DFT results

compound; symmetry; theory; formation enthalpy [eV/atom]
Mg₄Mn₅V₆O₂₄; I4̄; r2SCAN+U; -2.50
Tl₂HgSnSe₄; I4̄2m; HSEsol; -0.41
CdFeOCl3; P2/m; r2SCAN+U; -1.28
ZrH₃; Pm3̄n; PBE; -0.35